First-principles data

r²SCAN+rVV10 gives Fm-3m Co2FeAl(110) on Pn-3m SiC2N4(110) a shortest distance across the interface of 1.94 Å and an interfacial dipole energy of 0.756 eV. r²SCAN+rVV10 gives Pm-3m Ti3AlN(110) on R-3c AlF3(11-20) a shortest distance across the interface of 1.97 Å and an interfacial dipole energy of -2.20 eV. r²SCAN+rVV10 gives a film of FeSn (0001) (P6/mmm) on MgBr2 (0001) (P-3m1) a shortest distance across the interface of 3.49 Å and an interfacial dipole energy of 0.317 eV. r²SCAN+rVV10 gives a film of Fe4N (100) (Pm-3m) on CuAlTe2 (001) (I-42d) a shortest distance across the interface of 2.45 Å and an interfacial dipole energy of -1.33 eV. r²SCAN+rVV10 predicts that Pm-3m CuAu3(100) on Fm-3m MgO(100) has a shortest distance across the interface of 2.03 Å and an interfacial dipole energy of 1.69 eV. r²SCAN+rVV10 predicts that a film of Ti (0001) (P6_3/mmc) on CeO2 (111) (Fm-3m) has a shortest distance across the interface of 1.98 Å and an interfacial dipole energy of 0.303 eV. r²SCAN+rVV10 gives a film of SrSn2As2 (0001) (R-3m) on BaGeF6 (11-20) (R-3m) a shortest distance across the interface of 3.00 Å and an interfacial dipole energy of 0.0439 eV. r²SCAN+rVV10 gives a film of YPO4 (100) (I4_1/amd) on Si (111) (Fd-3m) a shortest distance across the interface of 1.85 Å. r²SCAN+rVV10 gives a film of Sm (0001) (P6_3/mmc) on 4H SiC (0001)A a shortest distance across the interface of 2.37 Å and an interfacial dipole energy of -0.322 eV. r²SCAN+rVV10 gives a film of Au (110) (Fm-3m) on CdS (110) (F-43m) a shortest distance across the interface of 2.39 Å and an interfacial dipole energy of -0.154 eV. r²SCAN+rVV10 predicts that a film of Cu (110) (Fm-3m) on ScNiSb (110) (F-43m) has a shortest distance across the interface of 2.49 Å and an interfacial dipole energy of 0.578 eV. r²SCAN+rVV10 predicts that a film of Ti3Al (0001) (P6_3/mmc) on NaCl (110) (Fm-3m) has a shortest distance across the interface of 2.54 Å and an interfacial dipole energy of 2.50 eV. r²SCAN+rVV10 gives a film of SrNbO3 (100) (Pnma) on MgAl2O4 (110) (Fd-3m) a shortest distance across the interface of 1.84 Å and an interfacial dipole energy of -0.593 eV. r²SCAN+rVV10 predicts that Fm-3m YN(100) on P3121 AlAsO4(01-12) has a shortest distance across the interface of 1.87 Å. r²SCAN+rVV10 predicts that a film of Mg2Si (110) (Fm-3m) on CrSi2 (10-10) (P6_222), lattice match 2 has a shortest distance across the interface of 2.38 Å. r²SCAN+rVV10 predicts that Pnma CaZrO3(010) on Cmc21 SrBi2Ta2O9(100) has a shortest distance across the interface of 2.29 Å. r²SCAN+rVV10 gives a film of Nb2GaC (0001) (P6_3/mmc) on GaN (0001)A (P6_3mc), lattice match 2 a shortest distance across the interface of 2.07 Å and an interfacial dipole energy of -0.760 eV. r²SCAN+rVV10 gives a film of FeRh (110) (Pm-3m) on MoSe2 (0001) (P6_3/mmc) a shortest distance across the interface of 2.50 Å and an interfacial dipole energy of 0.364 eV. r²SCAN+rVV10 predicts that a film of Nb5Se4 (110) (I4/m) on AgInS2 (110) (I-42d) has a shortest distance across the interface of 2.41 Å and an interfacial dipole energy of -1.30 eV. r²SCAN+rVV10 gives a film of Ba2Nb5O9 (001) (P4/mmm) on LiO (10-10) (P6_3/mmc) a shortest distance across the interface of 1.95 Å and an interfacial dipole energy of -1.81 eV. r²SCAN+rVV10 predicts that a film of Pt2Si (100) (I4/mmm) on MgO (100) (Fm-3m) has a shortest distance across the interface of 1.74 Å and an interfacial dipole energy of 1.71 eV. r²SCAN+rVV10 predicts that a film of Au (100) (Fm-3m) on LaOS (201) (Cmce) has a shortest distance across the interface of 2.19 Å and an interfacial dipole energy of 1.48 eV. r²SCAN+rVV10 gives a film of Pt (111) (Fm-3m) on ZnTe (110) (F-43m), lattice match 2 a shortest distance across the interface of 2.47 Å and an interfacial dipole energy of 1.49 eV. r²SCAN+rVV10 predicts that a film of Ru4Si3 (001) (Pnma) on InSe (0001) (R3m) has a shortest distance across the interface of 2.60 Å and an interfacial dipole energy of 0.104 eV.